Simulation summary

When neutral Hᵢ in PdLiRbF₆ [P312] (27-atom simulation cell, with respect to the elemental phases) is calculated with SevenNet-0 (machine-learned potential), the formation enthalpy is -1.14 eV.
We ran HSE06 on neutral Wᵢ in WHfC [P31m] (27-atom simulation cell, with respect to the elemental phases) (remark: doubtful: it includes the strain energy of another functional's geometry) and found that its formation enthalpy is 7.29 eV.
When neutral Hᵢ in SnCuPd₂ [Pmmm] (32-atom simulation cell, with respect to the elemental phases) is calculated with HSE06 (remark: doubtful: it includes the strain energy of another functional's geometry), the formation enthalpy is -0.02 eV.
When a neutral Sb-on-Bi antisite in Y4Sb3Bi [Pm-3m] (32-atom cell, from the pure elements) is calculated with r2SCAN, the formation enthalpy is -0.58 eV.
When neutral Vac_{N} (next to 1 Ge, 2 Si and 1 Sn) in ordered Sn₀.₅Ge₁.₅SiN₄ [C2/m] (28-atom simulation cell, with respect to the elemental phases) is calculated with r2SCAN, the formation enthalpy is 2.51 eV.
When neutral Vac_{Ni} (10-fold site) in GaNi₇P₂ [I4/mmm] (50-atom simulation cell, with respect to the elemental phases) is calculated with MACE-MPA-0 (machine-learned potential), the formation enthalpy is 0.88 eV.
We ran TM on a neutral As vacancy (site 3 of 3) in Y6PAs5 [C2/m] (36-atom cell, from the pure elements) (remark: doubtful: it includes the strain energy of another functional's geometry) and found that its formation enthalpy is 3.41 eV.
We ran r2SCAN on neutral Vac_{Al} (site 6 of 7) in Al₇P₃As₄ [P1] (28-atom simulation cell, with respect to the elemental phases) and found that its formation enthalpy is 4.75 eV.